Computed values

Formula	Space group	Case	Method	Remark	Result
aniline adsorbed on hydroxylated monoclinic ZrO2(-111), with 4.5 bridging OH per nm²	-	intact molecule, surface coverage 0.75 nm^-2	r2SCAN+rVV10	a bond of the surface opens	surface deformation energy 0.69 eV; E_def(adsorbate) 0.08 eV; interaction energy between the deformed adsorbate and the deformed surface -2.24 eV; nonlocal dispersion component of E_ads -0.49 eV
Ru(cymene)(chd) adsorbed on Ru(0001) precovered with 10.1 H per nm²	-	1.59 nm² cell, chd: 1,3-cyclohexadiene, cymene: p-cymene	optB88-vdW//rev-vdW-DF2	the same calculation in rev-vdW-DF2 missed its lab check on clean surfaces; the search may have missed a lower arrangement of the layer	chemisorption or physisorption energy (negative if bound) -1.40 eV; adsorption energy difference from the bare surface (positive if weaker) 0.36 eV
amorphous SiO2 with 4.1 OH per nm²	-	reaction O-H* + Hf(NMe2)4 → O-Hf(NMe2)3* + HNMe2 (Hf(NMe2)4 = tetrakis(dimethylamido)hafnium) at a full inhibitor layer of dichlorodimethylsilane (bound by SiMe2Cl2 + H* → SiC2H6Cl* + HCl; 2.8 per nm²), 1.45 nm² cell, gas at 10 Pa	transition-state theory on ωB97M-V//r2SCAN+rVV10	not checked against measurements; from a constrained structure, not a true saddle; one patch of a glass that a learned potential made; the slab has a lower form; with estimated vibrations	log10(r_net / s⁻¹) per site at 150 °C, competing reactions neglected 1.9; log10(r_net / s⁻¹) per site at 250 °C, competing reactions neglected 0.5; log10(r_net / s⁻¹) per site at 350 °C, competing reactions neglected -0.4
gas-phase reaction Al(acac)(CH3)2 → Al(CH3C(O)CHC(CH2)O)(CH3) + CH4	-	acac: acetylacetonate	transition-state theory on r2SCAN-D4//PBE0-D3(BJ) with Lindemann falloff	the same calculation in ωB97M-V missed its lab check on main-group rates	log10 k (s⁻¹) at 300 °C in 100 Pa N2 -6.7
monoclinic P21/c ZrO2 with 18.8% cation-site Al doping and 4.69% of O sites vacant for charge compensation	-	no applied stress, one SQS realization with cell contents Zr26Al6O61	HSE06 on r2SCAN+rVV10 geometries	not checked against measurements	calculated band gap (counting any defect levels) 5.20 eV
amorphous TiO2 with 4.1×10¹⁴ OH/cm²	-	reaction [C5H13O2Si]* + Ru(tmm)(CO)3 → [C5H13O2Si]Ru(tmm)(CO)2* + CO (Ru(tmm)(CO)3 = tricarbonyl(trimethylenemethane)ruthenium) at a full inhibitor layer of trimethoxy(propyl)silane (bound by Si(nPr)(OMe)3 + H* → SiC5H13O2* + CH4O; 2.0 per nm²), 1.46 nm² periodic slab model	r2SCAN+rVV10	not checked against measurements; one patch of a glass that a learned potential made	reaction energy from the separated reactants to the adsorbed products 0.74 eV; energy of the separated products relative to the separated reactants 0.94 eV
bare Ir(111)	-	C atom (bonded to H, C and N, and to Ir of the surface; one of 2 alike) of intact adsorbed pyrrole, coverage 0.98 per nm²	RPBE ΔSCF on r2SCAN+rVV10 geometries	its lab check passed, but had no case like this	carbon 1s electron binding energy below the Fermi level after calibration against a single experimental peak 285.42 eV
gas-phase dissociation ZnMe(NCO) → Zn(NCO) + CH3	-	-	CCSD(T)//ωB97X-D3(BJ)	not checked against measurements	bond dissociation energy (BDE) at 0 K 3.41 eV
zinc-blende GeSi	F-43m, cubic	substitutional vanadium on the silicon site, ordered model, q = -1, spin moment 2 μB	DFT (PBEsol)	from a small supercell, whose images affect the defect strongly	onsite force constant Φii of the vanadium atom along any direction 11.9 eV/Å²
NiAl (110) surface, bare before adsorption, with 17.3 × 10¹⁴ O atoms/cm² adsorbed	-	removal of one surface atom as NiO(g), in-plane supercell area: 0.92 nm2	r2SCAN+rVV10	not checked against measurements; a rebuilt layer, which a real surface needn't reach; an upper bound; r2SCAN+rVV10's magnetism here may be an artefact	minimum removal energy over the sites sampled, any ligands coming from the surface 7.39 eV
the reaction SiH4* → SiH3* + H* on Si-terminated C54-TiSi2(111) precovered with 7.3 Cl per nm²	-	1.36 nm² cell	r2SCAN+rVV10//rev-vdW-DF2	the same calculation in rev-vdW-DF2 missed its lab check on clean surfaces' barriers; the surface itself rearranges; the layer rearranges into a lower form than its reference; the layer has a lower arrangement that the search missed; counts from the reactant's rearranged layer; the top may be too high, as its layer is in a higher form than the reactant's; may include a further rebuilding of the surface	reaction barrier measured from the adsorbed reactant 0.61 eV
reaction in which NH3 cleaves the B–O bond of the borosilicate glass model fragment B(OH)2-OSi(OH)3 in an aqueous medium	-	plus 3 explicit H2O, etchant conc. 1 M, proceeding associatively	PBE0-D3(BJ)/SMD//B3LYP-D4	this method missed its lab check; the change with temperature is unreliable	log10(k_Eyring/s⁻¹) per bond at 80 °C with 1 mol/L etchant -2.4